Calculated properties

r2SCAN+rVV10 predicts that In$_{3}$Pt$_{2}$ (space group P$\bar{3}$m1, No. 164) has a shear modulus of 49 GPa and a Young's modulus of 131 GPa.
r2SCAN+rVV10 gives lanthanum(II) bromide (LaBr$_{2}$) (space group P$\bar{3}$m1, No. 164) a shear modulus of 11 GPa and a Young's modulus of 27 GPa.
DFT (r2SCAN) predicts that Nb$_{12}$TaNaO$_{33}$ (space group Amm2, No. 38) has a shear modulus of 36 GPa and a Young's modulus of 92 GPa.
DFT (r2SCAN) gives BiSn$_{2}$Pt$_{3}$Zr$_{2}$Lu (space group Imm2, No. 44) a shear modulus of 61.9 GPa and a Young's modulus of 160 GPa.
DFT (r2SCAN) gives IrPrGe (space group P4/nmm, No. 129) a shear modulus of 50 GPa and a Young's modulus of 125 GPa.
DFT (r2SCAN) predicts that Zr$_{2}$InN$_{2}$ (space group P4/nmm, No. 129) has a shear modulus of 51.1 GPa and a Young's modulus of 135 GPa.
DFT (r2SCAN) predicts that Ga$_{5}$Zn$_{22}$Ni$_{28}$Na (space group C2/m, No. 12) has a shear modulus of 69 GPa and a Young's modulus of 181 GPa.
DFT (r2SCAN) predicts that nickel monosilicide (NiSi) (space group Pmmn, No. 59) has a shear modulus of 81 GPa and a Young's modulus of 212 GPa. Experiment gives NiSi (Pnma) a Young's modulus of 132 GPa (average in polycrystalline thin film).
DFT (r2SCAN) predicts that Sc$_{4}$O$_{3}$N$_{2}$ (space group Cmcm, No. 63) has a shear modulus of 84 GPa and a Young's modulus of 220 GPa.
DFT (r2SCAN) predicts that PdLa$_{8}$Ge$_{5}$ (space group I$\bar{4}$, No. 82) has a shear modulus of 25 GPa and a Young's modulus of 64 GPa.
r2SCAN+rVV10 gives Co2Sb3As (space group P21) a shear modulus of 81 GPa and a Young's modulus of 199 GPa.
r2SCAN+rVV10 gives VCd$_{20}$Li$_{3}$Se$_{24}$ (space group R3, No. 146) a shear modulus of 12 GPa and a Young's modulus of 33 GPa.
DFT (r2SCAN) predicts that Mg$_{2}$Ba$_{8}$Li$_{6}$NF$_{23}$ (space group Imm2, No. 44) has a shear modulus of 45 GPa and a Young's modulus of 111 GPa.
DFT (r2SCAN) gives V3S (space group I-42m) a shear modulus of 104 GPa and a Young's modulus of 268 GPa.
r2SCAN+rVV10 predicts that Hf10Ta2Be4HgSi8Te4 (space group Cmmm) has a shear modulus of 43 GPa and a Young's modulus of 101 GPa.
DFT (r2SCAN) predicts that Mg$_{3}$GdN$_{3}$ (space group P6$_{3}$/mmc, No. 194) has a shear modulus of 92 GPa and a Young's modulus of 222 GPa.
DFT (r2SCAN) gives β-trimagnesium diarsenide (space group P$\bar{3}$m1, No. 164) a shear modulus of 26.5 GPa and a Young's modulus of 69 GPa.
DFT (r2SCAN) predicts that La$_{2}$Pb$_{4}$O$_{7}$ (space group C2/m, No. 12) has a shear modulus of 13 GPa and a Young's modulus of 33 GPa.
DFT (r2SCAN) gives Hf$_{7}$Sc$_{6}$SrN$_{14}$ (space group R$\bar{3}$, No. 148) a shear modulus of 172 GPa and a Young's modulus of 412 GPa.
DFT (r2SCAN) gives Ir$_{8}$Co$_{3}$Ge$_{4}$ (space group P4/mmm, No. 123) a shear modulus of 102 GPa and a Young's modulus of 269 GPa.
DFT (r2SCAN) predicts that YTlO$_{2}$ (space group R$\bar{3}$m, No. 166) has a shear modulus of 42 GPa and a Young's modulus of 109 GPa.
r2SCAN+rVV10 gives Ca$_{2}$Rb$_{3}$Br$_{7}$ (space group I4/mmm, No. 139) a shear modulus of 9 GPa and a Young's modulus of 23 GPa.
DFT (r2SCAN) predicts that FeBi$_{3}$Sr$_{2}$O$_{12}$ (space group P$\bar{3}$1m, No. 162) has a shear modulus of 38 GPa and a Young's modulus of 99 GPa.
DFT (r2SCAN) predicts that MgHfZr2N4 (space group P42/mmc) has a shear modulus of 181 GPa and a Young's modulus of 437 GPa.